Sc2Rh12Si7 (space group No. 147) by r2SCAN => states at the Fermi level 0.29 per eV per atom
EuCuP (space group No. 194) by r2SCAN => states at the Fermi level 0.42 per eV per atom
Ta4NiSi (space group No. 97) by r2SCAN => states at the Fermi level 0.46 per eV per atom
ScTi2InN (space group P4/mmm) by r2SCAN => states at the Fermi level 0.52 per eV per atom
La2P3 (space group No. 166) by r2SCAN => states at the Fermi level 0.24 per eV per atom
TiRhGa5 (space group No. 123) by r2SCAN => states at the Fermi level 0.35 per eV per atom
HfNiRuZn (space group Pmmm) by r2SCAN => states at the Fermi level 0.17 per eV per atom
Ca2InBiN (space group No. 123) by r2SCAN => states at the Fermi level 0.16 per eV per atom
ordered Ti3In0.25Ga0.75 (space group No. 47) by r2SCAN => states at the Fermi level 0.91 per eV per atom
Ca4GaSnN2 (space group No. 38) by r2SCAN => states at the Fermi level 0.20 per eV per atom
La2Pt4InSb3 (space group P-4m2) by r2SCAN => states at the Fermi level 0.36 per eV per atom
Zr2Ru4Ga3 (space group C2/m) by r2SCAN => states at the Fermi level 0.39 per eV per atom
SrRh2SnSb (space group No. 129) by r2SCAN => states at the Fermi level 0.72 per eV per atom
SrZn12 (space group No. 139) by r2SCAN => states at the Fermi level 0.22 per eV per atom
BaPdIn (space group No. 198) by r2SCAN => states at the Fermi level 0.57 per eV per atom
Hf5Zr (space group No. 189) by r2SCAN => states at the Fermi level 0.65 per eV per atom
Tl2ZnV3F12 (space group No. 12) by r²SCAN+U => states at the Fermi level 0.14 per eV per atom
CaY2CBi (space group No. 123) by r2SCAN => states at the Fermi level 0.42 per eV per atom
CrPt9Ga2 (space group P4/mmm) by r2SCAN => states at the Fermi level 0.97 per eV per atom
SmPtAs (space group No. 194) by r2SCAN => states at the Fermi level 0.26 per eV per atom
fluorite-type lanthanum dihydride (space group No. 225) by r2SCAN => states at the Fermi level 0.30 per eV per atom
La11V4O26 (space group No. 2) by r²SCAN+U => states at the Fermi level 0.22 per eV per atom
Zr2NbIr (space group No. 123) by r2SCAN => states at the Fermi level 1.17 per eV per atom
ScFeGa (space group No. 38) by r2SCAN => states at the Fermi level 0.39 per eV per atom